{"compound": "CeMnNi4", "space_group": "F-43m", "method": "r2SCAN", "NN Ni–Ni separation [Å]": 2.42, "nearest-neighbour Mn–Ni distance [Å]": 2.86, "nearest-neighbour Ce–Ni distance [Å]": 2.87}
{"compound": "tetragonal AlCuSrGe₂", "space_group": "I4̄m2", "method": "r2SCAN", "nearest-neighbour Al–Ge distance [Å]": 2.55, "nearest-neighbour Cu–Ge distance [Å]": 2.55, "nearest-neighbour Sr–Ge distance [Å]": 3.29}